DFT-r2SCAN predicts that a Ga atom (neighbours O at 1.91, 1.92, 1.94 and 2.02 Å; H at 1.60 Å; nearest metal Ga at 2.93 Å; 1.6 Å from the defect) at an O vacancy holding one H (charge -1; as H on metal; the missing O was bonded to 1 In and 2 Ga; nearest metals Ga at 1.7 Å, Ga at 2.1 Å, Ga at 2.5 Å, In at 3.2 Å and In at 3.4 Å) in amorphous In-Ga-Zn oxide (In:Ga:Zn = 1:2:1) (remark: such values missed their lab check; a learned potential made the glass; metals trap two of the electrons, and in HSE06 such forms are almost never as stable as charge +1; includes a lasting rearrangement of the glass) has a nuclear quadrupole coupling constant C_Q of ⁷¹Ga of 7.9 MHz and a quadrupole asymmetry parameter η of 0.83.

HSE06 on r2SCAN geometries gives a Ga atom (bonded to 4 O; 3.17 Å from the defect) at an O vacancy with two H 3.4 and 5.8 Å away (charge +2; as one H on metal and a hydroxyl; the missing O was bonded to 2 Ga and 1 Zn; the metals nearest to the vacant site are Ga at 1.7 Å, Ga at 2.0 Å, Zn at 2.2 Å, Ga at 3.3 Å and Zn at 3.4 Å) in a-GaZnO (Ga:Zn = 2:1) (remark: such values missed their lab check; a learned potential made the glass; includes a lasting rearrangement of the glass) a nuclear quadrupole coupling constant C_Q of ⁷¹Ga of -12.2 MHz.

LAK on r2SCAN geometries predicts that a Ga atom (bonded to 5 O; 3.68 Å from the defect) at an O vacancy holding two H (charge 0; as two H on metals; the missing O was bonded to 2 In and 2 Ga; nearest metals Ga at 2.0 Å, Ga at 2.0 Å, In at 2.6 Å, In at 2.6 Å and Ga at 3.5 Å) in amorphous In-Ga oxide (In:Ga = 2:1) (remark: such values missed their lab check; a learned potential made the glass) has a nuclear quadrupole coupling constant C_Q of ⁷¹Ga of 26.2 MHz.

DFT-r2SCAN gives a Ga atom (neighbours O at 1.84, 1.87 and 1.87 Å; H at 1.62 Å; nearest metal Ga at 2.78 Å; 1.62 Å from the defect) at an O vacancy holding one H (charge +1; as H on metal; the missing O was bonded to 1 In and 2 Ga; nearest metals Ga at 1.9 Å, Ga at 2.1 Å, In at 2.2 Å, Ga at 3.6 Å and Ga at 3.6 Å) in amorphous In-Ga oxide (In:Ga = 1:5) (remark: such values missed their lab check; a learned potential made the glass) a nuclear quadrupole coupling constant C_Q of ⁷¹Ga of -13.1 MHz and a quadrupole asymmetry parameter η of 0.85.

r2SCAN with semicore states predicts that a Ga atom (bonded to 5 O at 1.86 to 2.02 Å) in a-InGaO (In:Ga = 1:2) (quenched structure 3, no defects) (remark: such values missed their lab check; a learned potential made the glass) has a nuclear quadrupole coupling constant C_Q of ⁷¹Ga of 28.5 MHz.

HSE06 on r2SCAN geometries gives a Ga atom (bonded to 4 O; 2.75 Å from the defect) at an O vacancy (charge +2; the missing O was bonded to 3 Ga; nearest metals Ga at 1.9 Å, Ga at 2.4 Å, Ga at 2.7 Å, Ga at 3.0 Å and Ga at 3.2 Å) in amorphous Ga2O3 (remark: such values missed their lab check; a learned potential made the glass) a nuclear quadrupole coupling constant C_Q of ⁷¹Ga of -9.9 MHz.

HSE06 on r2SCAN geometries predicts that a Ga atom (bonded to 4 O and 1 H; to 4 O without the defect; 1.87 Å from the defect) at interstitial H (charge -1; as H on metal; nearest metals Ga at 1.7 Å, Ga at 1.9 Å, Ga at 2.7 Å, Ga at 3.3 Å and Ga at 3.4 Å) in amorphous Ga-Zn oxide (Ga:Zn = 5:1) (remark: such values missed their lab check; a learned potential made the glass; usually not the lowest form at this charge) has a nuclear quadrupole coupling constant C_Q of ⁷¹Ga of 15.5 MHz.

LAK on r2SCAN geometries gives a Ga atom (bonded to 5 O; 3.93 Å from the defect) (the lower in coupling of 2 such) at an O vacancy holding one H (charge +1; as H on metal; the missing O was bonded to 2 Ga and 1 Zn; nearest metals Ga at 1.7 Å, Ga at 1.7 Å, Zn at 2.6 Å, Ga at 3.5 Å and Zn at 3.5 Å) in a-In–Ga–Zn–O with cation ratio In:Ga:Zn = 2:3:1 (remark: such values missed their lab check; a learned potential made the glass; includes a lasting rearrangement of the glass) a nuclear quadrupole coupling constant C_Q of ⁷¹Ga of -22.8 MHz.

LAK on r2SCAN geometries predicts that a Ga atom (bonded to 4 O at 1.80 to 1.93 Å) in a-GaZnO (Ga:Zn = 1:5) (quenched structure 7, no defects) (remark: such values missed their lab check; a learned potential made the glass) has a nuclear quadrupole coupling constant C_Q of ⁷¹Ga of 34.4 MHz.

DFT-r2SCAN predicts that a Ga atom (bonded to 5 O; 3.39 Å from the defect) at interstitial H (charge -1; as H on metal; nearest metals In at 1.9 Å, In at 2.0 Å, Ga at 2.7 Å, In at 3.2 Å and In at 3.2 Å) in a-InGaO (In:Ga = 3:1) (remark: such values missed their lab check; a learned potential made the glass; usually not the lowest form at this charge; includes a lasting rearrangement of the glass) has a nuclear quadrupole coupling constant C_Q of ⁷¹Ga of -17.1 MHz and a quadrupole asymmetry parameter η of 0.51.

r2SCAN with semicore states gives a Ga atom (bonded to 4 O at 1.80 to 1.93 Å) in a-In–Ga–Zn–O with cation ratio In:Ga:Zn = 1:4:1 (quenched structure 7, no defects) (remark: such values missed their lab check; a learned potential made the glass) a nuclear quadrupole coupling constant C_Q of ⁷¹Ga of -33.1 MHz.

HSE06 on r2SCAN geometries predicts that a Ga atom (bonded to 4 O; 3.23 Å from the defect) at interstitial H (charge -1; as a hydroxyl; nearest metals Ga at 2.5 Å, Zn at 2.6 Å, Zn at 2.8 Å, Zn at 2.8 Å and Ga at 3.1 Å) in a-GaZnO (Ga:Zn = 1:1) (remark: such values missed their lab check; a learned potential made the glass; metals trap two of the electrons; includes a lasting rearrangement of the glass) has a nuclear quadrupole coupling constant C_Q of ⁷¹Ga of 16.6 MHz.